Calculated properties

PBEsol on HSE06 geometries run on β-Si3N4 (P63/m), O on N's site next to a vacancy of N, charge +1, spin 1/2, on the N site with 3 Si at a mean 1.73 Å and the N site with 3 Si at a mean 1.74 Å, about Cs symmetry (remark: this charge is never the stable one) finished: N↑ − N↓ summed over all N atoms = 0.33 electrons, N↑ − N↓ summed over all O atoms = 0.04 electrons, N↑ − N↓ summed over all Si atoms = 0.64 electrons